Simulation summary

Zr8Ge8Sb2AsTe5 in P4mm, no. 99; r2SCAN meta-GGA; net magnetization: 0.00 μB/atom
YPt4Zn in F-43m; GGA-PBEsol; E_f: -0.74 eV/atom
Ta13O33 in C2, no. 5; HSE06 hybrid DFT; calculated minimum direct energy gap: 2.27 eV
Ti2V4N5 in Cmmm, no. 65; r2SCAN meta-GGA; E_f: -1.44 eV/atom
Bi3Te4 in R-3m; r²SCAN+rVV10; E_f: -0.19 eV/atom
LiCu3SiSe4 in Pnma, interstitial H; r²SCAN, against HSE06's band edges; donor transition level below the conduction band minimum: 1.07 eV; acceptor level position above E_v: 0.59 eV; trap depth of the deepest defect level, relative to the nearest band edge: 0.59 eV; H⁺ interstitial formation energy at the valence band edge: 1.09 eV
TlBaBiTeO6 in P4/nmm, no. 129; HSE06 hybrid DFT; calculated minimum direct energy gap: 3.23 eV
MgPt3 in Pm-3m, (110) surface; GGA-PBEsol; vacuum work function: 4.82 eV